## reaction Mo((CH3)3CNH2)N* → MoN* + (CH3)3CNH2* on Mo/N-terminated β-Mo2N(001)
RPBE//rev-vdW-DF2 results
remark: the saddle has no imaginary mode on a rigid slab; an earlier saddle may be higher; the saddle is mainly another motion than the bond's breaking
activation barrier from the adsorbed reactant: 0.98 eV

## a-SiCN:H with 39 at.% H (modeled as Si36N22C28H54), one Cl2 molecule, at one cell's lowest site, centred 2.69 Å from the nearest atom of the undisturbed glass, closest contact Cl to H 2.37 Å
rev-vdW-DF2 on r2SCAN+rVV10 geometries results
remark: not checked against measurements; the glass is a bond-switching model; for the intact gas, which may also react with the glass
solution energy (from the free gas, negative if bound): -0.34 eV

## α-GeTe (space group R3m), Ni on Ge's site
DD-RSH-CAM results
remark: this method missed its lab check
only stable charge: 0.00 e

## oxygen interstitial in low-density a-InGaZnO4 with a density of 5.24 g cm⁻³, at a site where it rests at charge 0 as a peroxide ion, with O bonded to Ga at 1.86 Å, In at 2.18 Å, and O bonded to Zn at 2.02 Å, In at 2.18 Å
HSE06 (relaxed in HSE06) results
remark: a learned potential made the glass; not checked against measurements, and a related check on crystals missed; the RPA puts such levels lower in energy; one site in one model
transition level below conduction band (0/-2): 0.94 eV

## the aqueous oxidation of the Ge-Ge bond of GeH2(GeH3)-GeH3 (a cluster model of germanium) by H2O2 with NH3, 3 further explicit waters, etchant at 1 mol/L, its parts already together, one-step oxidation
r2SCAN-D4/SMD//B3LYP-D4 results
remark: this method missed its lab check; ωB97M-V's barriers for Ge and SiGe are far above those from measured etch rates
Gibbs energy barrier at 25 °C (largest rise from the reactants or any minimum reached first): 103.5 kJ/mol
log10 of the Eyring rate per bond in s⁻¹ (25 °C, 1 mol/L of preassociated etchant): -5.3

## H-terminated Si0.5Ge0.5(100)-(2×1) surface with one H per dimer atom, etch step (*Ge)(*GeH)(*Si)SiF + HF(g) + H2O(g) → (*Ge)(*Si)SiF2 + *GeH2 + H2O(g) (HF breaking the Si-Ge dimer bond, with H2O as the proton's relay), at a site where one Si atom starts bonded to F at 1.61, Si at 2.36, Ge at 2.39, Ge at 2.45 Å, 1.22 nm² cell
rev-vdW-DF2//r2SCAN+rVV10 results
remark: r2SCAN+rVV10 missed its lab check on barriers; a higher saddle may lie on the way; a lower path may exist; one random arrangement of the alloy; the saddle covers only a later part of the step
activation barrier (from the adsorbed state): 0.83 eV
transition-state energy (relative to the separated reactants): 0.03 eV

## Cu/Cu(111), single adatom at a B-type step with alternating Cu and Ni edge atoms
transition-state theory on PBEsol with r2SCAN+rVV10's prefactor results
remark: the same calculation in r2SCAN+rVV10 missed its lab check on barriers; the added element's arrangement is assumed
rate per path of descending the step by a hop (25 °C): 7300 s⁻¹
rate per path of descending the step by a hop (100 °C): 360000 s⁻¹
rate per path of descending the step by a hop (250 °C): 3.1e+07 s⁻¹
rate per path of descending the step by a hop (400 °C): 3.7e+08 s⁻¹

## EI fragmentation MoBr(CO) + e⁻ → [CO]⁺ + MoBr + 2e⁻ (gas phase)
r2SCAN-D4//ωB97X-D3(BJ) results
remark: not checked against measurements
thermochemical threshold energy at 0 K: 15.48 eV

## CF3COOH on am-HfO2 with a surface OH concentration of 6.7×10¹⁴ cm⁻², coverage 0.84 per nm², intact
r2SCAN+rVV10 results
remark: one small patch, and a learned potential made the glass; at best metastable, as a reacted form is lower in r2SCAN+rVV10; a bond of the surface opens
net Bader charge on the adsorbate: -0.24 e
vacuum level shift on adsorption: 0.38 eV

## ScRu2 (space group P63/mmc, no. 194), r2SCAN structure
r2SCAN + Boltzmann transport with a constant relaxation time results
remark: this method missed its lab check on Hall coefficients for a constant mean free path; a component's sign depends on the scattering that is assumed; so anisotropic that a polycrystal's value can lie far from the mean
ordinary weak-field Hall coefficient at 295 K (negative if electron-like) (field along a): 2.46 ×10⁻¹⁰ m³/C
ordinary weak-field Hall coefficient at 295 K (negative if electron-like) (field along c): 2.78 ×10⁻¹⁰ m³/C
ordinary weak-field Hall coefficient at 295 K (negative if electron-like) (averaged over directions): 2.56 ×10⁻¹⁰ m³/C

## amorphous Ga-Zn oxide (Ga:Zn = 1:5), Zn atom (neighbours O at 1.91, 1.92 and 1.95 Å; nearest metal Zn at 2.89 Å; 1.85 Å from the defect) at an O vacancy (charge +1; the missing O was bonded to 1 Ga and 2 Zn; nearest metals Ga at 1.7 Å, Zn at 1.9 Å, Zn at 2.0 Å, Ga at 3.1 Å and Zn at 3.2 Å)
r²SCAN results
remark: a learned potential made the glass; this form is never the stable one in HSE06
net s spin on the atom (in its PAW sphere): 0.008 electrons
net p spin on the atom (in its PAW sphere): 0.021 electrons
net d spin on the atom (in its PAW sphere): 0.013 electrons

## threefold-coordinated Si atom (Si_3≡Si•) near the interface of La-doped HfO2/SiO2 on Si(001), 0.7 Å into the Si from interface 4, the lower (001) face of Si against SiO2
HSE results
remark: one site in one model
net spin moment (charge state +1): 0.00 μB
length of the Si atom's shortest bond, to Si (charge state +1): 2.311 Å
intrinsic atomic orbital (IAO) charge of the Si atom (charge state +1): 0.22 e